gas-phase ligand exchange V(N(CH3)2)4 + AlCl3 → V(N(CH3)2)3Cl + Al(N(CH3)2)Cl2
functional: ωB97X-D3(BJ)
r_V–Cl (new bond in product 1): 2.23 Å
Mayer bond order of the new V-Cl bond in the first product: 0.97
Hirshfeld charge of V in the first product: 0.40 e
Al-N distance (new bond, second product): 1.75 Å
Mayer bond order of the new Al-N bond in the second product: 1.25
Hirshfeld charge of the aluminum atom in the second product: 0.55 e

amorphous indium gallium zinc oxide with an atomic ratio of In:Ga:Zn = 10:1:1, O atom (bonded to 2 In and 1 Zn; 2.89 Å from the defect) at an O vacancy with one H 2.6 Å away (charge -1; as H on metal; the missing O was bonded to 3 In; the metals nearest to the vacant site are In at 1.9 Å, In at 2.2 Å, In at 2.3 Å, In at 2.9 Å and Zn at 3.2 Å)
functional: DFT-r2SCAN
remark: such values missed their lab check; a learned potential made the glass; it may ionize in a larger cell; metals trap two of the electrons, and in HSE06 such forms are almost never as stable as charge +1
¹⁷O quadrupole coupling C_Q (eQV_zz/h): 4.85 MHz
EFG asymmetry parameter η: 0.45

amorphous indium gallium zinc oxide with an atomic ratio of In:Ga:Zn = 2:3:1, Zn atom (bonded to 5 O; 2.60 Å from the defect) at an O vacancy holding two H (charge +2; as one H on metal and a hydroxyl; the missing O was bonded to 1 In and 2 Ga; nearest metals Ga at 1.9 Å, In at 2.1 Å, Ga at 2.5 Å, In at 3.1 Å and Ga at 3.5 Å)
functional: DFT-r2SCAN
remark: such values missed their lab check; a learned potential made the glass
⁶⁷Zn quadrupolar coupling constant C_Q: -13.9 MHz
EFG asymmetry parameter η: 0.89

thermal ALD Rh on Rh(100), pulse sequence [RhCl(CO)<sub>2</sub>]2 → O<sub>3</sub>, doses: 10 Pa for 2 s then 100 Pa for 10 s, with 5 s purges
functional: a mean-field microkinetic model on optB88-vdW//rev-vdW-DF2 (worse than guessing on published processes)
remark: this model missed its lab check; the model has no sink for the precursor's carbon, so any that stays limits growth; no sign that the precursor is stable; saturation is unsure, as dense layers rebuild the surface
maximum ALD window temperature in a 50–400 °C scan: 225 °C

θ-Al<sub>2</sub>O<sub>3</sub> (C2/m), Al vacancy complexed with H at an interstitial site, charge +1, spin 3/2, on the Al site with 4 O at a mean 1.77 Å, about Cs symmetry, nucleus: O with 2 Al at 1.91 Å, with the most spin
functional: DFT-HSE06
isotropic hyperfine interaction with the oxygen-17 nucleus: -15.5 MHz
anisotropic part b of the ¹⁷O hyperfine interaction (A∥ = a<sub>iso</sub> + 2b): -44.4 MHz
¹⁷O quadrupolar coupling constant C<sub>Q</sub>: -15.6 MHz
EFG asymmetry parameter η: 0.21
atomic spin population (Voronoi partitioning): 0.917 electrons
s-orbital spin population in the atom's PAW sphere: 0.013 electrons

barium-doped HfO<sub>2</sub>, monoclinic P21/c polymorph, 6.25% cation-site substitution, 3.12% of O sites vacant as compensation, 0% biaxial strain relative to the polar phase's (111) plane, lowest-energy orientation for this phase, one Hf<sub>30</sub>Ba<sub>2</sub>O<sub>62</sub> SQS cell
functional: r2SCAN+rVV10
remark: the monoclinic phase is strongly distorted
average QTAIM atomic charge of Ba: 1.55 e
average QTAIM atomic charge of Hf: 2.72 e
average QTAIM atomic charge of O: -1.36 e

vacant O site near the boundary between HfO<sub>2</sub> and GaAs(110), depth 2.0 Å into a-HfO<sub>2</sub> above interface 1, the upper GaAs(110) face, bonded to 3 Hf
functional: DFT-HSE06
remark: one site in one model; a lower structure may be missing; this method missed its lab check
Fermi level position above the GaAs VBM where the stable charge state changes between +2 and +1: 0.26 eV
(+2/+1) charge transition level below the CBM of GaAs: 0.99 eV
E<sub>t</sub> − E<sub>v</sub> (+2/+1), a-HfO<sub>2</sub>: 3.73 eV
trap level (+2/+1) below E<sub>C</sub> of a-HfO<sub>2</sub>: 1.83 eV

zinc-blende AsGa (F-43m), O on the As site complexed with Sn on the Ga site, charge +1, spin 1/2, about C3v symmetry, nucleus: As with 3 Ga at 2.46 to 2.47 Å and 1 Sn at 2.61 Å, 2.61 Å from the atom with the most spin, mean of 3 alike
functional: PBEsol on HSE06 geometries
remark: this charge is never the stable one
⁷⁵As nuclear quadrupole coupling constant: 58.7 MHz
atomic spin population (Voronoi partitioning): 0.075 electrons

gaseous Pd(PMe3), name: (trimethylphosphine)palladium
functional: G0W0@ωB97X-D3(BJ)//ωB97X-D3(BJ)
remark: not checked against measurements
IE of occupied level 7, numbered from the top with degenerate levels merged: 14.0 eV
IE of occupied level 8, numbered from the top with degenerate levels merged: 14.8 eV
IE of occupied level 9, numbered from the top with degenerate levels merged: 15.2 eV
IE of occupied level 10, numbered from the top with degenerate levels merged: 17.7 eV
IE of occupied level 11, numbered from the top with degenerate levels merged: 22.3 eV
IE of occupied level 12, numbered from the top with degenerate levels merged: 24.1 eV

alpha-quartz GeO<sub>2</sub> (P3<sub>1</sub>21), Hf on the Ge site complexed with the Ge vacancy, charge -1, spin 1/2, about C1 symmetry, nucleus: Ge with 4 O at 1.70 to 1.78 Å, 4.01 Å from the atom with the most spin
functional: DFT-HSE06
⁷³Ge quadrupolar coupling constant: 43.5 MHz
EFG asymmetry parameter η: 0.52
atomic spin population (Voronoi partitioning): 0.001 electrons
integrated p spin density inside the atomic PAW sphere: 0.001 electrons
d-projected spin magnetization within the atom's PAW sphere: 0.001 electrons

O_i in the interfacial region of GeO<sub>2</sub> on Ge(001), 3.8 Å into the Ge from interface 1, bonded to 2 Ge at charge 0
functional: DFT-HSE06
remark: one site in one model
net spin polarization N↑ − N↓ in charge state 0: 0.00 μ_B
d(O–Ge), shortest bond of the O atom, q = 0: 1.768 Å
IAO charge of the O atom, charge state 0: -0.83 e

a-InGaZnO<sub>4</sub> (cooling rate 3 K/ps), In atom (with a share of the trapped electrons; neighbours O at 2.24, 2.29 and 2.39 Å; nearest metal Zn at 3.03 Å; 4.14 Å from the defect) at interstitial H (charge -1; as a hydroxyl; nearest metals Ga at 2.4 Å, Ga at 2.4 Å, Zn at 2.6 Å, Ga at 3.2 Å and Ga at 3.3 Å)
functional: LAK ΔSCF on r2SCAN geometries
remark: not checked against measurements; a learned potential made the glass; it may ionize in a larger cell; metals trap two of the electrons, and in HSE06 such forms are almost never as stable as charge +1; without the cell's charged background, about 0.2 eV higher per unit of positive charge
ΔE<sub>B</sub>(In 3d) with respect to the pristine-film In average: -0.79 eV

reaction Mo(CH2CHCH2)Cp(CO)2* + O* → Mo(CH2CHCH2)Cp(CO)* + CO2* on Mo(321) precovered with 10.8 O per nm², lateral cell area: 1.67 nm²
functional: optB88-vdW//rev-vdW-DF2
remark: the same calculation in rev-vdW-DF2 missed its lab check on clean surfaces' barriers; the barrier may be far too high, as the path may not begin at the reactant's lowest pose; the layer rearranges into a higher form than its reference, and a lower one may exist; the clean surface was searched harder than the layer; only an estimate, as no saddle converged; it binds differently on the clean surface; the clean surface's cell may differ in width
difference in gas-referenced transition-state energy between the covered and clean surfaces (covered − clean): 4.84 eV

amorphous indium gallium zinc oxide with an atomic ratio of In:Ga:Zn = 2:1:3, O atom (neighbours Ga at 1.85 Å (which has 4 O), In at 2.03 Å (4 O), In at 2.18 Å (5 O); 2.21 Å from the defect) at an O vacancy (charge +2; the missing O was bonded to 3 In and 1 Ga; nearest metals In at 2.2 Å, In at 2.3 Å, In at 2.5 Å, Ga at 2.6 Å and Ga at 3.1 Å)
functional: HSE06 ΔSCF on r2SCAN geometries
remark: not checked against measurements; a learned potential made the glass; without the cell's charged background, about 0.2 eV higher per unit of positive charge
ΔE<sub>B</sub>(O 1s) with respect to the pristine-film O average: 0.51 eV

otherwise H-covered Si(001)-2×1, band of the umbrella of SiH3 bonded to Si (one mode per cell) at the reacting site after the step SiH3CH3(g) → SiH3* + CH3* (at the two atoms of one dimer (bare Si and bare Si)), 2.4 nm² cell
functional: DFT-PBEsol
remark: the product may have lower forms
harm. freq.: 805 cm^-1

amorphous As2Se3, reaction As-As + HCl → As-Cl + H-As of one molecule with one As-As bond, at one 2.53 Å bond picked for a low product, with the attacked As bonded to 2 Se and 1 As, and the leaving As to 1 Se and 2 As at angles of 85° and 95° to the bond, in the product
functional: r2SCAN+rVV10
remark: a learned potential made the glass
separation between the attacked As and the departing As: 4.23 Å
d(As–Cl) between the attacked atom and the Cl from the molecule: 2.23 Å
r(Cl_mol···H_transferred): 5.00 Å
leaving As–transferred H separation: 1.54 Å

(11-20) surface of α-AlF<sub>3</sub>, reaction Al(C2H5)2* + F* + Zn(C2H5)2(g) → Al(C2H5)3* + ZnF(C2H5)(g) at a top Al atom (originally bonded to 5 F), A = 1.39 nm² per surface cell
functional: rev-vdW-DF2//r2SCAN+rVV10
remark: not checked against measurements; a state may be metastable
reaction energy of ligand uptake: 1.31 eV

amorphous SiOCN with 11 at.% H (Si<sub>40</sub>O<sub>40</sub>N<sub>18</sub>C<sub>10</sub>H<sub>14</sub> model), one NO molecule, at one cell's bottleneck, in a ring of 8 Si, 2 C, 1 N and 5 O atoms, centred 1.96 Å from the nearest atom of the undisturbed glass, closest contact N to H 2.33 Å
functional: transition-state theory on r2SCAN+rVV10
remark: not checked against measurements; the glass is a bond-switching model; the search can miss sites where the gas takes an electron or reacts; uncertain by an order of magnitude or more; a real film may be far more permeable
log₁₀[P/(mol m⁻¹ s⁻¹ Pa⁻¹)] (that cell, dilute gas, 200 °C): -23.9
log₁₀[P/(mol m⁻¹ s⁻¹ Pa⁻¹)] (that cell, dilute gas, 400 °C): -21.4

adsorbed-state conversion of Hf(NH<sub>2</sub>)Br<sub>3</sub> into Hf(HBr)(NH)Br<sub>2</sub> on (100)-oriented HfN with hafnium/nitrogen surface termination
functional: RPBE//rev-vdW-DF2
remark: the top lies below the separated reactants or products
activation energy from the adsorbed reactant: 2.77 eV

CH<sub>3</sub>I/NiSi(010) (Ni/Si-terminated, axis convention b < a < c)
functional: detailed balance with unit sticking on optB88-vdW//rev-vdW-DF2
remark: the same calculation in rev-vdW-DF2 missed its lab check on binding energies
log10 k<sub>des</sub>(200 °C) in s⁻¹: 8.4
log10 k<sub>des</sub>(300 °C) in s⁻¹: 9.5
log10 k<sub>des</sub>(400 °C) in s⁻¹: 10.2

O vacancy near the interface of SiO<sub>2</sub> on the polar faces of Al<sub>0.25</sub>Ga<sub>0.75</sub>N, SiO<sub>2</sub>/Al<sub>0.25</sub>Ga<sub>0.75</sub>N interface #2 (N-polar, (000-1)), 5.8 Å on the amorphous SiO<sub>2</sub> side, bonded to 2 Si
functional: DFT-HSE06
remark: one site in one model; a metastable level; a nearby site is lower; a lower state of another sort isn't counted; not converged with the cell's size; this method missed its lab check
Fermi level position above the Al<sub>0.25</sub>Ga<sub>0.75</sub>N VBM where the stable charge state changes between +2 and +1: 1.36 eV
(+2/+1) charge transition level below the CBM of Al<sub>0.25</sub>Ga<sub>0.75</sub>N: 2.36 eV
E<sub>t</sub> − E<sub>v</sub> (+2/+1), a-SiO<sub>2</sub>: 2.19 eV
trap level (+2/+1) below E<sub>C</sub> of a-SiO<sub>2</sub>: 5.29 eV

borosilicate glass with four B to 15 Si (modelled as Si30B8O72), one He atom
functional: rev-vdW-DF2 on r2SCAN+rVV10 geometries
remark: not checked against measurements; the glass is a bond-switching model
ΔE<sub>sol</sub> (free gas → lowest-energy site, negative if exothermic, median over 5 cells): -0.06 eV

ordered AlSb<sub>0.5</sub>As<sub>0.5</sub> (P-4m2), W at an interstitial site, ordered phase of the alloy
functional: r2SCAN+rVV10 with HSE06 band edges
remark: a lower state may be missing; spin-orbit coupling matters here, and is left out; less sure for a partly filled d or f shell
(+/0) thermodynamic transition level above the valence band edge: 0.90 eV
donor ionization energy (+/0): 0.43 eV

amorphous indium gallium zinc oxide with an atomic ratio of In:Ga:Zn = 1:4:1, Ga atom (bonded to 4 O; 2.82 Å from the defect) at an O vacancy holding one H (charge +1; as H on metal; the missing O was bonded to 1 In, 2 Ga and 1 Zn; nearest metals Ga at 1.8 Å, In at 2.3 Å, Ga at 2.8 Å, Zn at 2.9 Å and Zn at 3.2 Å)
functional: HSE06 on r2SCAN geometries
remark: such values missed their lab check; a learned potential made the glass
⁷¹Ga quadrupole coupling constant (C_Q): 17.3 MHz

a single N adatom on Ag(100)
functional: r2SCAN+rVV10
nearest-neighbor Ag distance at the saddle point of the minimum-barrier hop: 2.03 Å
height h at the TS of the most favorable hop, above the top atom of the clean surface: -0.38 Å
Bader charge at the saddle point of the lowest-barrier hop: -0.95 e
abs(μ<sub>spin</sub>) on the adatom (Hirshfeld, easiest-hop saddle): 0.00 μ_B

the aqueous cleavage of the B-N bond of B(NH2)2-NHB(NH2)2 (a cluster model of boron nitride) by water, 3 further explicit waters, in pure water, associative path
functional: r2SCAN-D4/SMD//B3LYP-D4
remark: this method missed its lab check
ΔG of the reactant complex vs. separated reactants (25 °C): 5.7 kJ mol⁻¹
Gibbs free energy of the first transition state (B-O bond formation) relative to the separated reactants at 25 °C: 82.5 kJ mol⁻¹
G<sub>rel</sub> of the 1st intermediate (adduct, T = 25 °C, referenced to separated reactants): 10.6 kJ mol⁻¹
free energy of intermediate 2 (an adduct) with respect to the isolated reactants at 25 °C: 33.7 kJ mol⁻¹
Gibbs free energy change for forming the third intermediate (adduct) from the isolated reactants at 25 °C: 30.8 kJ mol⁻¹
Gibbs free energy of the fourth transition state (B-N bond cleavage) relative to the separated reactants at 25 °C: 31.6 kJ mol⁻¹

H:Si<sub>0.5</sub>Ge<sub>0.5</sub>(100)-(2×1) with both atoms of every dimer singly H-terminated, N atom (in C4H13N2Si; bonded to 2 C and Si; one of 2 alike) of the adsorbed product of the step Si-H* + SiH(NMe2)3 → Si-SiH(NMe2)2* + HNMe2, at a coverage of 0.82/nm²
functional: HSE06 ΔSCF on r2SCAN+rVV10 geometries
remark: its lab check passed, but had no case like this; one random arrangement of the alloy; the product may have lower forms
N 1s core-level binding energy (CLBE, from the surface's pre-adsorption vacuum level, aligned to one measured peak): 402.88 eV

diffusion of the interstitial F along the Σ5 (310)[001] symmetric tilt grain boundary in fluorite CoSi2
functional: DFT-PBEsol
remark: not checked against measurements; some host atoms leave their sites in the lowest form
migration energy along [001]: 1.67 eV
migration energy along [1-30]: 1.67 eV
lowest-direction migration energy relative to bulk: 0.20 eV
migration barrier in the easiest direction minus the bulk's, plus the segregation energy: -1.09 eV

vitreous LaAlO<sub>3</sub>, reaction La-O + CH3OH → La-OCH3 + H-O of one molecule with one La-O bond, for one 2.79 Å bond chosen for a low-energy transition state, attacked La bonded to 6 O, leaving O bonded to 4 La at 87°, 127° and 130° to that bond
functional: PBE0-D3(BJ) on r2SCAN+rVV10 geometries
remark: a learned potential made the glass
computed gamma-point energy gap of the simulation cell before exposure to the molecule: 6.04 eV

gallium zinc oxide (amorphous, 1 Ga per 2 Zn), Zn atom (bonded to 4 O; 3.96 Å from the defect) at an O vacancy holding one H (charge -1; as H on metal; the missing O was bonded to 3 Ga; nearest metals Ga at 1.5 Å, Ga at 1.9 Å, Ga at 2.0 Å, Zn at 2.5 Å and Zn at 3.4 Å)
functional: DFT-r2SCAN
remark: such values missed their lab check; a learned potential made the glass; it may ionize in a larger cell; metals trap two of the electrons, and in HSE06 such forms are almost never as stable as charge +1
⁶⁷Zn quadrupolar coupling constant C_Q: -24.0 MHz
EFG asymmetry parameter η: 0.67

amorphous In-Ga oxide (In:Ga = 1:5), Ga atom (with a share of the trapped electrons; neighbours O at 1.89, 1.95 and 1.98 Å; nearest metal Ga at 2.59 Å; 1.41 Å from the defect) at an O vacancy (charge 0; the missing O was bonded to 3 Ga; nearest metals Ga at 1.4 Å, Ga at 1.6 Å, Ga at 2.8 Å, Ga at 3.2 Å and Ga at 3.4 Å)
functional: LAK ΔSCF on r2SCAN geometries
remark: not checked against measurements; a learned potential made the glass
ΔE<sub>B</sub>(Ga 2p) with respect to the pristine-film Ga average: -0.09 eV

a bilayer of PtSSe (S-Pt-Se from the bottom) on HfS2 in AbC BcA stacking, sites lettered from the bottom, anions in capitals, strained to a common lattice
functional: HSE06-D3(BJ) on r2SCAN+rVV10 geometries
remark: not checked against measurements
Δφ (electrostatic potential in vacuum, above minus below): 734.3 mV